DFT results

dittmarite-type NH₄CoPO₄·H₂O, (110) surface, H-terminated, with a half layer of H, O and O beneath by r2SCAN+U+rVV10 → azimuthally averaged tensile surface stress 0.1 N/m
BaAuAs (P63/mmc), (10-10) surface, ending in half a plane of Ba over AuAs by r2SCAN+rVV10 → azimuthally averaged tensile surface stress -0.8 N/m